At the DFT-r2SCAN level, Y2W3Si4 in P21/c shows an electron occupation of the 4d subshell per yttrium atom of 2.4, a mean energy of the filled yttrium 4d states measured from the Fermi level of -3.15 eV, an electron occupation of the 5d subshell per tungsten atom of 5.2, a mean energy of the filled tungsten 5d states measured from the Fermi level of -2.87 eV, an electron occupation of the 3p subshell per silicon atom of 2.8 and a mean energy of the filled silicon 3p states measured from the Fermi level of -3.93 eV.

At the r2SCAN+rVV10 level, Ba2BiSe4 in Pbam shows an E_f of -1.45 eV atom⁻¹.

At the DFT-r2SCAN level, Ba4Cu3In in Pmm2 shows a ⟨V_Bader⟩(Ba) of 34.5 Å^3, a ⟨V_Bader⟩(Cu) of 31.6 Å^3 and a ⟨V_Bader⟩(In) of 41.4 Å^3.

According to DFT-r2SCAN, HfZrSi2 in Pmn21 has an electron occupation of the 5d subshell per hafnium atom of 3.3, a mean energy of the filled hafnium 5d states measured from the Fermi level of -2.68 eV, an electron occupation of the 4d subshell per zirconium atom of 3.3, a mean energy of the filled zirconium 4d states measured from the Fermi level of -2.45 eV, an electron occupation of the 3p subshell per silicon atom of 2.9 and a mean energy of the filled silicon 3p states measured from the Fermi level of -3.95 eV.

At the DFT-r2SCAN level, CaNiPu2N4 in Cmcm shows a total magnetic moment per atom of 0.75 μB/atom.

According to DFT-r2SCAN, Zn3Ga2Al in P63/mmc has an ε1 at 633 nm of -55 and an imaginary relative permittivity (2nk) at 633 nm of 12.

At the DFT-r2SCAN level, TbRh4B4 in P42/nmc shows an E_f of -0.65 eV atom⁻¹.

According to DFT-r2SCAN, CaPtSn2 in P21/m has an electronic DOS at the Fermi energy of 0.39 per eV per atom.

According to DFT-r2SCAN, Ag14AuPt in Amm2 has an electronic DOS at the Fermi energy of 0.30 per eV per atom.

According to r2SCAN+rVV10, C10H11NO2 in P-1 has an elastic stiffness C11 of 24.8 GPa, an elastic stiffness C12 of 11.5 GPa, an elastic stiffness C13 of 12.4 GPa, an elastic stiffness C22 of 19.9 GPa, an elastic stiffness C23 of 9.6 GPa and an elastic stiffness C33 of 36.9 GPa.

At the r2SCAN+rVV10 level, AsBiSr in Cmcm shows a density of states at the Fermi level with spin-orbit coupling of 0.42 per eV per atom.

At the DFT-r2SCAN level, Mg7Pd2Ga2 in C2/m shows an unsigned quadrupole coupling constant (QCC) of Ga of 17.3 MHz and a highest pure quadrupole resonance frequency of gallium of 9.20 MHz.

At the DFT-r2SCAN level, AgCu4La5 in P4/mmm shows a ρλ along the worst axis of 15.6 ×10⁻¹⁶ Ω m².

At the DFT-r2SCAN level, Cd3Er in Cmcm shows an imaginary part of the dielectric constant due to interband transitions at 0.5 eV of 62, an imaginary part of the dielectric constant due to interband transitions at 0.75 eV of 46, an imaginary part of the dielectric constant due to interband transitions at 1 eV of 32, an imaginary part of the dielectric constant due to interband transitions at 1.25 eV of 30, an imaginary part of the dielectric constant due to interband transitions at 1.5 eV of 24 and an imaginary part of the dielectric constant due to interband transitions at 2 eV of 15.

According to DFT-r2SCAN, Ca2RhO3 in Immm has a ⟨V_Bader⟩(Ca) of 11.5 Å^3, a ⟨V_Bader⟩(Rh) of 15.6 Å^3 and a ⟨V_Bader⟩(O) of 13.0 Å^3.

At the DFT-r2SCAN level, Ce2Ga12Ni in P4/nbm shows a ⟨q_Bader⟩(Ce) of 1.38 e, a ⟨q_Bader⟩(Ni) of -0.58 e and a ⟨q_Bader⟩(Ga) of -0.18 e.

According to DFT-r2SCAN, Au3Pt3Zr2 in R32 has a minimum platinum–gold bond distance d_min of 2.64 angstrom and a minimum zirconium–platinum bond distance d_min of 2.89 angstrom.

According to DFT-r2SCAN, Mg4Ni5Sn6 in R3m has a calculated bandgap of 0.00 eV.

At the DFT-r2SCAN level, B2Fe5NbZr2 in P4/mbm shows an electron occupation of the 2p subshell per boron atom of 2.7 and a mean energy of the filled boron 2p states measured from the Fermi level of -3.72 eV.

According to DFT-r2SCAN, AgCl6NaSr2 in R3 has a r2SCAN Eg w/o SOC of 4.12 eV.

At the DFT-r2SCAN level, RhS2SeY4 in P2/m shows a main component Vzz of the EFG tensor at Rh of -5.35 ×10²¹ V/m², a ηQ(Rh) of 0.41, a main component Vzz of the EFG tensor at Se of 2.92 ×10²¹ V/m² and a ηQ(Se) of 0.48.

At the DFT-r2SCAN level, Au2Ca2Ga3Mg in Cm shows an electron occupation of the 5d subshell per gold atom of 9.6, a mean energy of the filled gold 5d states measured from the Fermi level of -5.21 eV, an electron occupation of the 4s subshell per gallium atom of 1.4, a mean energy of the filled gallium 4s states measured from the Fermi level of -6.25 eV, an electron occupation of the 4p subshell per gallium atom of 2.8 and a mean energy of the filled gallium 4p states measured from the Fermi level of -2.67 eV.

At the r2SCAN+rVV10 level, AlCsSe3Yb in Cmcm shows a ⟨V_Bader⟩(Cs) of 38.3 Å^3, a ⟨V_Bader⟩(Yb) of 16.3 Å^3, a ⟨V_Bader⟩(Al) of 6.6 Å^3 and a ⟨V_Bader⟩(Se) of 40.2 Å^3.

According to DFT-HSE06, Ge2O7Y2 in P43212 has a calculated bandgap of 5.83 eV.